{"compound": "TaLi3O4", "space_group": "Pmn2_1, No. 31", "system": "(010) face, terminated by 2 Li, with 2 O beneath, from the bulk band edges", "method": "HSE", "ionisation energy [eV]": 7.5}
{"compound": "ScCoSm2O6", "space_group": "P2_1/c, No. 14", "system": "O self-interstitial", "method": "HSE", "remark": "4f levels left out", "(-2/0) CTL above the VBM [eV]": 3.10, "(-2/0) CTL below the CBM [eV]": 1.20}